crystal; case; functional; remark; Hf Bader charge (ground state) [e]; atoms-in-molecules (AIM) charge on Hf with the core vacancy present and its charge counted [e]; initial-state ΔBE(Hf 4f7/2) range across like atoms (max − min) [eV]
(-111)-oriented monoclinic HfO2 after surface hydroxylation (2.3 × 10¹⁴ terminal and 2.3 × 10¹⁴ bridging OH groups/cm²); "surface Hf atom (bonded to 6 O, and to I of the adsorbate; 1.8 Å below the adsorbate-free surface's top heavy atom; one of 3 alike) beside reacted HfI4 (split into HfI3 (on Hf and O) and I (on Hf)), θ = 0.76 nm⁻²"; r2SCAN on r2SCAN+rVV10 geometries; other products may be lower; 2.61; 2.71; 0.21